Simulation summary

We ran DFT (r2SCAN) on the B–Al complex (B_Ga–Al_Ga) in wurtzite GaN (P63mc) (charge +1, Cs symmetry, local vibrational mode: the 2nd highest of 10 found about its light atoms) (remark: further local modes may be missing) and found that its KE(defect B)/KE(mode) is 0.66, its mode kinetic energy fraction on N at 1.54 Å from the defect's B is 0.14, its fraction of the mode's kinetic energy on an N atom 1.53 Å from the defect's B (larger fraction of 2 such atoms) is 0.08, its proportion of the vibrational mode's kinetic energy carried by an N neighbour 1.53 Å away from the B of the defect (lesser share of 2 such neighbours) is 0.06 and its angle between the c axis and the displacement of the defect B atom is 90 deg.